Calculated properties

We ran r2SCAN+D3(BJ)-ATM on a neutral missing Rh atom (V_Rh) in CdPtRh2O6 (space group Cmmm) (30-atom cell, from the pure elements) and found that its E_f is 5.2 eV.
We ran MS1 on a neutral missing Ga atom (V_Ga) (next to 3 N and 1 P) in Ga5AlN3P3 (space group Cm) (36-atom cell, from the pure elements) (remark: doubtful: it includes the strain energy of another functional's geometry) and found that its E_f is 4.4 eV.
When a neutral missing Zr atom (V_Zr) (site 2 of 2) in a sheet of Zr3TaSe8 (36-atom cell, from the pure elements) is calculated with DFT-r2SCAN, the E_f is 6.2 eV.
We ran DFT (LDA) on a neutral Cd antisite on the Hg site (Cd_Hg) in ordered Cd0.75Hg0.25S0.75Se0.25 (space group Amm2) (32-atom cell, from the pure elements) (remark: doubtful: it includes the strain energy of another functional's geometry) and found that its E_f is -0.8 eV.